[PBEsol] CaSnF4 (R-3m): formation energy = -3.04 eV per atom
[PBEsol] PtPbSi (F-43m): formation energy = -0.06 eV per atom
[PET-OMat-S (machine-learned potential)] Zn4HgSnS6 (P-3m1): formation energy = -0.37 eV per atom
[LDA] SnVTe4 (P-3m1, trigonal) (remark: doubtful: it includes the strain energy of another functional's geometry): formation energy = -0.12 eV per atom
[PBE] HgPdMgCa2 (Imm2, orthorhombic): formation energy = -0.52 eV per atom
[PBE] BiInCu6 (Pmm2, orthorhombic): formation energy = 0.09 eV per atom
[PET-OMat-S (machine-learned potential)] BaBSiH (P3m1): formation energy = -0.11 eV per atom
[vdW-DF-C09] Pt2HfBa (Amm2, orthorhombic) (remark: doubtful: it relaxed to a cell whose proportions differ from the given one's by over 8%): formation energy = -0.60 eV per atom